DFT results

We ran r2SCAN on Ge:Bi (Fd-3m, [Bi] = 6.8×10²⁰ cm⁻³, 1.56% of Ge sites) (periodically doped with neutral impurities, r2SCAN cell parameters from before doping, excluding SOC, CB edge read at the L point) (remark: not checked against measurements) and found that its shift on doping of the lowest level into which the conduction band edge splits is -0.224 eV, its spectral weight of the lowest level into which the conduction band edge splits is 20 %, its shift on doping of the second-lowest level into which the conduction band edge splits is -0.033 eV and its spectral weight of the second-lowest level into which the conduction band edge splits is 74 %.